Computed values

Mg3Rh2Cu in Cmmm by r2SCAN => Rh 4d projected DOS at the Fermi level (states/eV per Rh atom) 0.19, Cu 3d projected DOS at the Fermi level (states/eV per Cu atom) 0.022
NiPtIrO6 in P-31c by r²SCAN+U => compression modulus 154 GPa
CsKCeF6 in P-31c by r2SCAN => Ce 4f orbital occupancy per atom 0.8, band center ε_4f − E_VBM of occupied Ce states -0.62 eV, F 2p orbital occupancy per atom 5.5, band center ε_2p − E_VBM of occupied F states -0.77 eV
C32H24N6O2 in P-1 by r²SCAN+rVV10 => energy separation between the two highest valence bands 0.03 eV